Ga4B3Sb7 in R3m; GGA-PBEsol; calculated VBM–CBM gap: 0.00 eV
rhombohedral SnSi5C6 in R3, -0.8% biaxial strain in the (0001) plane; GFN1-xTB (tight binding); calculated VBM–CBM gap: 2.72 eV
monoclinic Sn2Sb2Se5 in Cm, +1.6% biaxial strain in the (001) plane; GGA-PBEsol (remark: doubtful); strain energy: 4.153 meV atom⁻¹
rutile NbO2 in P42/mnm; GGA-PBEsol; density: 5.967 g/cm³; c lattice constant: 2.884 Å [expt.: density = 5.9 g/cm³ (rutile type), a = 4.846, c = 3.031 Å (rutile, high-temperature form)]
marcasite-type osmium diphosphide, +2% uniaxial strain along [100]; r²SCAN; lowest ω_opt(Γ) (< 0 if imaginary): 153.4 cm⁻¹
cubic scandium(III) nitride in Fm-3m, on the lattice of TiN; r2SCAN+rVV10; ν_H: 0.252; longitudinal wave speed c_L in a polycrystal: 12.15 km s⁻¹; transverse elastic wave velocity in the polycrystal: 6.996 km s⁻¹; θ_D from the mean sound velocity: 1095 K [expt.: unstrained ScN (Fm-3m): Debye temperature = 721 K]
rhombohedral cadmium germanium diphosphide in R3m, +1.5% biaxial strain in the (0001) plane; LDA; DOS near E_F (about ±0.2 eV): 0.255 states/eV per atom; strain energy: 3.979 meV atom⁻¹; mean biaxial stress (tension positive): 1.880 GPa
monoclinic Zr3HfC2N2 in Cm, -1.5% biaxial strain in the (001) plane; LDA; strain energy: 10.71 meV atom⁻¹; mean biaxial stress (tension positive): -9.538 GPa
tetragonal Hf2PbBaO6 in P4/mmm, -3% biaxial strain in the (001) plane, other dimensions held; PBE0@PBE; calculated VBM–CBM gap: 5.59 eV
trigonal B3AsSb2 in P3m1; GGA-PBE; harmonic mean of the directional hole effective masses: 0.284 mₑ
BaZnOSe in Pm, +1.5% biaxial strain in the (001) plane; HSE03; calculated minimum direct energy gap: 1.824 eV
rhombohedral TiSnN2 in R-3m, at 15 GPa; GGA-PBE; average v_F: 2.717 10⁵ m/s
orthorhombic Pt2Rh2LaSm in Imm2, -1.5% biaxial strain in the (001) plane; r²SCAN (remark: doubtful: the cells may be in different spin or electronic states, so their differences needn't come from the stated change); DOS near E_F (about ±0.2 eV): 1.077 states/eV per atom; spin polarization P close to the Fermi level: 58.46 %; largest local magnetic moment (spin contribution): 5.607 μB
rutile vanadium(IV) oxide, -2.4% biaxial strain in the (001) plane; GGA-PBE; unit-cell edge length a: 4.476 Å; c lattice constant: 2.891 Å; density: 4.756 g/cm³; mean nearest-neighbour distance: 1.899 Å; shortest O–X distance (X in the first shell): 1.899 Å; distance from oxygen to the furthest atom in its first coordination sphere: 1.922 Å [expt.: unstrained VO2 (rutile, P42/mnm): a = 4.54 Å (X-ray diffraction); unstrained VO2 (tetragonal, P42/mnm): density = 4.65 g/cm³ (theoretical density)]
SnPb4SSe4 in I4mm, -0.5% uniaxial strain along [100]; rev-vdW-DF2; c lattice constant: 30.50 Å; density: 7.587 g/cm³; mean nearest-neighbour distance: 3.016 Å; shortest Pb–X distance (X in the first shell): 2.964 Å; distance from lead to the furthest atom in its first coordination sphere: 3.161 Å; mean ε_trans: 0.163 %
cubic Sn3As2 in Pn-3m, at 1.5 GPa; AM05+SOC (remark: doubtful: the k-mesh, or the interpolation on it, may be too coarse); DOS near E_F (about ±0.2 eV): 0.296 states/eV per atom
Zn3S2Te in P3m1; r²SCAN (remark: doubtful: it includes the strain energy of another functional's geometry); heat of formation: -0.77 eV/atom
tetragonal Nb3Hf3CN5 in P4mm; rev-vdW-DF2; mean atomic volume: 11.3 Å^3/atom
tetragonal Fe2Si3 in P-4c2; LDA; calculated VBM–CBM gap: 0.23 eV
PbSnCSe in P3m1; LDA; elastic tensor component C11: 165.2 GPa; elastic tensor component C12: 47.71 GPa; elastic tensor component C13: 9.41 GPa; elastic tensor component C33: 28.31 GPa; elastic tensor component C44: -11.72 GPa
rhombohedral FeSc2LaO6 in R32; GGA-PBE; density: 4.932 g/cm³; mean nearest-neighbour distance: 2.021 Å; unit-cell edge length a: 5.571 Å; c lattice constant: 14.30 Å; avg. NN distance at the Fe site (3 neighbors): 1.916 Å
tetragonal Zr2SnSrO6 in P4/mmm; GGA-PBE (remark: doubtful: it includes the strain energy of another functional's geometry); heat of formation: -2.78 eV/atom
orthorhombic NbTaNaKO6 in Pmmm, -0.8% biaxial strain in the (100) plane; GGA-PBEsol; strain energy: 2.751 meV atom⁻¹; mean biaxial stress (tension positive): -4.148 GPa
orthorhombic ZnCaO2 in Cmmm; LDA; harmonic mean of the directional hole effective masses: 3.639 mₑ
rhombohedral TaHfSi2 in R-3m, -1% uniaxial strain along [11-20]; GGA-PBEsol; unit-cell edge length a: 3.662 Å; c lattice constant: 18.20 Å; density: 9.862 g/cm³; mean nearest-neighbour distance: 2.577 Å; shortest Hf–X distance (X in the first shell): 2.633 Å; distance from hafnium to the furthest atom in its first coordination sphere: 2.636 Å
trigonal Al3P2As in P3m1, +0.75% uniaxial strain along [1-100]; PBE0@PBE; calculated VBM–CBM gap: 2.86 eV
orthorhombic Cu5Pd5EuK in Cmm2, +0.75% biaxial strain in the (001) plane; RPBE+U; net magnetization: 0.58 μ_B/atom
trigonal PdK2C2 in P-3m1, -2.25% biaxial strain in the (10-10) plane; r²SCAN; strain energy: 12.68 meV atom⁻¹; mean biaxial stress (tension positive): -3.442 GPa
cubic thallium lead triiodide in Pm-3m; GGA-PBE; electron band mass: 0.17 mₑ
hexagonal Zn5Y in P6/mmm; r²SCAN; DOS near E_F (about ±0.2 eV): 0.279 states/eV per atom
tetragonal Al10CuPt4 in I4/mmm; GGA-PBE; DOS near E_F (about ±0.4 eV): 0.367 states/eV per atom
rhombohedral Cu3Ni in R-3m, +1% biaxial strain in the (0001) plane, other dimensions held; CHGNet 0.3.0 (machine-learned potential); strain energy: 2.764 meV atom⁻¹; mean biaxial stress (tension positive): 3.709 GPa